Simulation summary

Calculations on WC-type MoP with r2SCAN yield a resistivity at 300 K of a square wire 8 nm wide in r2SCAN, with any correction for spin-orbit coupling of 17.2 μΩ cm, a Drude lifetime of the electrons at 300 K in r2SCAN, with any correction for spin-orbit coupling of 14.5 fs, a phonon-limited resistivity at 77 K by Ziman's formula of 0.96 μΩ cm, a plasma energy in r2SCAN, with any correction for spin-orbit coupling of 5.51 eV, a rise of the phonon-limited resistivity with temperature at 300 K in r2SCAN, with any correction for spin-orbit coupling of 0.411 % per K and a ratio of the highest to the lowest resistivity by direction in r2SCAN, with any correction for spin-orbit coupling of 1.38.
Calculations on tetragonal Ti4NbC4 in I4/m with r2SCAN yield a resistivity at 300 K of a square wire 8 nm wide in r2SCAN, with any correction for spin-orbit coupling of 42.6 μΩ cm, a Drude lifetime of the electrons at 300 K in r2SCAN, with any correction for spin-orbit coupling of 11.2 fs, a phonon-limited resistivity at 77 K by Ziman's formula in r2SCAN, with any correction for spin-orbit coupling of 2.73 μΩ cm, a plasma energy in r2SCAN, with any correction for spin-orbit coupling of 3.69 eV, a rise of the phonon-limited resistivity with temperature at 300 K in r2SCAN, with any correction for spin-orbit coupling of 0.473 % per K and a ratio of the highest to the lowest resistivity by direction of 1.58.
Calculations on tetragonal La2Pd2In in P4/mbm with r2SCAN yield a resistivity at 300 K of a square wire 8 nm wide in r2SCAN, with any correction for spin-orbit coupling of 67.9 μΩ cm, a Drude lifetime of the electrons at 300 K in r2SCAN, with any correction for spin-orbit coupling of 7.1 fs, a phonon-limited resistivity at 77 K by Ziman's formula in r2SCAN, with any correction for spin-orbit coupling of 12.33 μΩ cm, a plasma energy in r2SCAN, with any correction for spin-orbit coupling of 3.48 eV, a rise of the phonon-limited resistivity with temperature at 300 K in r2SCAN, with any correction for spin-orbit coupling of 0.342 % per K and a ratio of the highest to the lowest resistivity by direction in r2SCAN, with any correction for spin-orbit coupling of 1.11.
Calculations on monoclinic Y3P2Se in C2/m (spin-orbit: if heavy) with r2SCAN yield a resistivity at 300 K of a square wire 8 nm wide in r2SCAN, with any correction for spin-orbit coupling of 42.5 μΩ cm.
Calculations on tetragonal Li2PdH2 in I4/mmm with r2SCAN yield a resistivity at 300 K of a square wire 8 nm wide in r2SCAN, with any correction for spin-orbit coupling of 26.0 μΩ cm, a Drude lifetime of the electrons at 300 K of 43.1 fs, a phonon-limited resistivity at 77 K by Ziman's formula in r2SCAN, with any correction for spin-orbit coupling of 0.78 μΩ cm, a plasma energy in r2SCAN of 3.25 eV, a rise of the phonon-limited resistivity with temperature at 300 K in r2SCAN, with any correction for spin-orbit coupling of 0.560 % per K and a ratio of the highest to the lowest resistivity by direction in r2SCAN, with any correction for spin-orbit coupling of 18.39.
With r2SCAN, we obtain for tetragonal ScMg2Cu in I4/mmm a resistivity at 300 K of a square wire 8 nm wide in r2SCAN, with any correction for spin-orbit coupling of 31.8 μΩ cm, a Drude lifetime of the electrons at 300 K in r2SCAN, with any correction for spin-orbit coupling of 11.1 fs, a phonon-limited resistivity at 77 K by Ziman's formula in r2SCAN, with any correction for spin-orbit coupling of 3.37 μΩ cm, a plasma energy in r2SCAN, with any correction for spin-orbit coupling of 4.74 eV, a rise of the phonon-limited resistivity with temperature at 300 K of 0.360 % per K and a ratio of the highest to the lowest resistivity by direction in r2SCAN, with any correction for spin-orbit coupling of 1.03.
With r2SCAN, we obtain for Sc2InS4 in Fd-3m a resistivity at 300 K of a square wire 8 nm wide in r2SCAN, with any correction for spin-orbit coupling of 180.6 μΩ cm, a Drude lifetime of the electrons at 300 K in r2SCAN, with any correction for spin-orbit coupling of 5.5 fs, a phonon-limited resistivity at 77 K by Ziman's formula of 21.48 μΩ cm, a plasma energy in r2SCAN, with any correction for spin-orbit coupling of 2.54 eV, a rise of the phonon-limited resistivity with temperature at 300 K in r2SCAN, with any correction for spin-orbit coupling of 0.367 % per K and a ratio of the highest to the lowest resistivity by direction in r2SCAN, with any correction for spin-orbit coupling of 1.00.
Calculations on tetragonal Ru2SiB2 in I4/mmm with r2SCAN yield a resistivity at 300 K of a square wire 8 nm wide in r2SCAN, with any correction for spin-orbit coupling of 99.7 μΩ cm, a Drude lifetime of the electrons at 300 K in r2SCAN, with any correction for spin-orbit coupling of 18.5 fs, a phonon-limited resistivity at 77 K by Ziman's formula in r2SCAN, with any correction for spin-orbit coupling of 2.77 μΩ cm, a plasma energy in r2SCAN, with any correction for spin-orbit coupling of 2.39 eV, a rise of the phonon-limited resistivity with temperature at 300 K of 0.447 % per K and a ratio of the highest to the lowest resistivity by direction in r2SCAN, with any correction for spin-orbit coupling of 2.37.